DFT results

Q: What does PBEsol give for LiBaBi (P63/mmc)?
A: The conduction-band effective mass is 0.31 m0.

Task: estimate the vdW-DF result for HgMgS₂ (Pmc2₁).
Answer: conduction-band effective mass 0.18 m0

Q: What does PBEsol+D3(BJ) give for B₄P₃Sb (I4̄2m)?
A: The conduction-band effective mass is 0.30 m0.

Task: estimate the optPBE-vdW result for AlAg₂BO₄ (I4̄).
Answer: conduction-band effective mass 0.40 m0